First-principles data

r2SCAN gives an ordered substitutional alloy with Si occupying 1/8 of the Ga sites in gallium arsenide in F4̄3m, cubic (neutral Ga7SiAs8 cell of symmetry F-43m, in tension along [111], other stresses relaxed) a volume strain ε_V in tension at ε = 1% of 0.4 %, a volume strain ε_V in tension at ε = 2.5% of 1.2 %, a volume strain ε_V in tension at ε = 5% of 2.6 %, a volume strain ε_V in tension at ε = 7.5% of 4.4 %, a volume strain ε_V in tension at ε = 10% of 6.2 % and a volume strain ε_V in tension at ε = 12.5% of 8.1 %. DD-r²SCAN gives the La_Hf–v_O pair in baddeleyite-type hafnium oxide (on the O site with 3 Hf neighbours at a mean 2.08 Å, net spin 0 μB at charge +1 and 1 μB at charge 0) (remark: such values missed their lab check) an emission FWHM at 0 K for electron capture in charge state +1 of 0.52 eV.